Computed values

[rev-vdW-DF2] subsurface interstitial O under the Si-terminated hexagonal MoSi2(10-11) surface, least tightly bound of 7 adsorbed O per cell (9.8 per nm²), incorporated at its most favorable site up to 2.15 Å into the slab, with the others kept on the surface (remark: this method missed its lab check on pure metals; the layer reconstructs the surface, and other reconstructions may be lower; a whole plane shifted sideways, so it may depend on the slab's size; metastable, as a structure with a displaced host atom lies lower): relative energy vs. surface O = 1.18 eV